Calculated properties

Formula	Space group	System	Method	Result
Cd2 S3 Te2 Zn3	R3m, #160	-	SevenNet-l3i5 (machine-learned potential)	volume 26.3 Å³ per atom
C4 Hf1 Nb3	R3̄m, #166	-	GGA-PBEsol	lattice constant a 3.170 Å; lattice constant c 31.10 Å
Ge4SSeTe2	Cm	(010) surface, 10.0 Å film	GGA-PBEsol	mean distance to the nearest neighbour 2.553 Å; distance between the film's outermost nuclei 8.271 Å; shortest distance between two atoms 2.268 Å
Ca4SnPbO8	P2/m	-	r2SCAN+rVV10	bulk modulus 128 GPa